DFT results

- CoSb2O6 (P-31m): N12 G_Hill 60.19 GPa, E_Hill 158.3 GPa, C11 302.7 GPa, C12 155.7 GPa, C13 76.01 GPa, C33 163.8 GPa
- GaMoOF2 (P4/mmm): vdW-DF-cx (remark: doubtful) net spin moment 0.00 μB per atom
- VRb2SeCl5 (I4mm): PET-MAD-S 1.6 (machine-learned potential) incompressibility 17 GPa
- MgTe (P42/mnm), -0.5% uniaxial strain along [100]: RS-DDH optical absorption threshold at 10 per micron 4.350 eV, power reflection coefficient at 589 nm 15.26 %, refractive index at 589 nm 2.282, k (589 nm) 0.000, refractive index at 193 nm 2.245, k (193 nm) 2.152
- TaSn2AlO6 (Fm-3m), on the lattice of ScSn2TaO6: DFT-r2SCAN calculated band gap 2.35 eV
- Al4RhLa2Ge2 (I4/mmm): DFT-r2SCAN density of electronic states g(E) within roughly 0.2 eV on either side of the Fermi level 0.427 states/eV per atom
- WV3O8 (P2/m): DFT-PBEsol heat of formation -2.37 eV atom⁻¹
- CdMgLi2F6 (P4/mmm): PBEsol+D3(BJ) (remark: doubtful: it includes the strain energy of another functional's geometry) heat of formation -2.54 eV atom⁻¹